Computed values

When a neutral gold-on-bismuth antisite defect in AuAgBiSe<sub>3</sub> (gold silver bismuth selenide) (P2<sub>1</sub>/m) (calculated in a cell of 24 atoms) is calculated with DFT-r2SCAN, the average outward displacement of the defect's nearest neighbors is -0.167 Å and the maximum host-atom displacement Δr<sub>max</sub> is 0.509 Å.